Calculated properties

Within hybrid DFT (HSE06), Sn$_{2}$GeSi$_{5}$ [P$\bar{4}$2m] is found to have an elastic modulus C$_{13}$ of 50.23 GPa, an elastic modulus C$_{33}$ of 131.1 GPa, an elastic modulus C$_{44}$ of 62.93 GPa, a ν (Hill average) of 0.221, an empirically estimated Vickers hardness of 7.894 GPa and a polycrystalline longitudinal sound velocity of 6.092 km s⁻¹.

Within DFT (PBEsol), LiIn$_{2}$NbO$_{6}$ [R3] is found to have an elastic modulus C$_{13}$ of 39.89 GPa, an elastic modulus C$_{33}$ of 115.4 GPa, an elastic modulus C$_{44}$ of 35.48 GPa, a ν (Hill average) of 0.283, a polycrystalline longitudinal sound velocity of 5.061 km s⁻¹ and an aggregate shear-wave velocity V$_{S}$ of 2.784 km s⁻¹.

Sc2In3Ga3N8 [P3m1] was studied in DFT (PBEsol), where its elastic modulus C$_{13}$ equals 106.7 GPa, its elastic modulus C$_{33}$ equals 247.8 GPa, its elastic modulus C$_{44}$ equals 53.41 GPa, its ν (Hill average) equals 0.324, its polycrystalline longitudinal sound velocity equals 6.367 km s⁻¹ and its aggregate shear-wave velocity V$_{S}$ equals 3.250 km s⁻¹.

TlInS$_{2}$ [R3m] was studied in DFT (PBEsol), where its elastic modulus C$_{13}$ equals 33.94 GPa, its elastic modulus C$_{33}$ equals 92.72 GPa, its elastic modulus C$_{44}$ equals 23.24 GPa, its ν (Hill average) equals 0.300, its polycrystalline longitudinal sound velocity equals 3.569 km s⁻¹ and its aggregate shear-wave velocity V$_{S}$ equals 1.909 km s⁻¹.

NaLaBi2O6 [R3] was studied in DFT (PBEsol), where its elastic modulus C$_{13}$ equals 66.50 GPa, its elastic modulus C$_{33}$ equals 100.3 GPa, its elastic modulus C$_{44}$ equals 43.81 GPa, its ν (Hill average) equals 0.314, its polycrystalline longitudinal sound velocity equals 4.505 km s⁻¹ and its aggregate shear-wave velocity V$_{S}$ equals 2.346 km s⁻¹.

Within DFT (PBEsol), YHfIr$_{2}$ [P4/mmm] is found to have an elastic modulus C$_{13}$ of 143.6 GPa, an elastic modulus C$_{33}$ of 254.9 GPa, an elastic modulus C$_{44}$ of 62.78 GPa, a polarization-averaged intraband plasma energy of 4.782 eV, an intraband plasma energy for polarisation parallel to the basal plane of 4.008 eV and a Drude ħω_p (c-axis component) of 6.040 eV.

Within hybrid DFT (HSE06), Ni$_{3}$Pd [I4/mmm] is found to have an elastic modulus C$_{13}$ of 118.2 GPa, an elastic modulus C$_{33}$ of 207.6 GPa, an elastic modulus C$_{44}$ of 85.96 GPa, a largest on-site spin moment of 1.107 Bohr magnetons, a ν (Hill average) of 0.319 and a polycrystalline longitudinal sound velocity of 4.890 km s⁻¹.

Within DFT (PBEsol), MgBe3S2Te2 [R3m] is found to have an elastic modulus C$_{13}$ of 30.91 GPa, an elastic modulus C$_{33}$ of 150.9 GPa, an elastic modulus C$_{44}$ of 14.79 GPa, a ν (Hill average) of 0.309, a polycrystalline longitudinal sound velocity of 5.043 km s⁻¹ and an aggregate shear-wave velocity V$_{S}$ of 2.651 km s⁻¹.